Calculated properties

| formula | space group | functional | formation energy [eV/atom] |
|---|---|---|---|
| Mg2Ho3V6 | Im-3m | DFT-PBE | 0.32 |
| Nb2Ru2TaW | No. 99 | DFT-PBEsol | -0.20 |
| cubic cesium tin iodide | - | SCAN | -1.15 |
| AlBiSb2Te6 | No. 160 | rev-vdW-DF2 | -0.20 |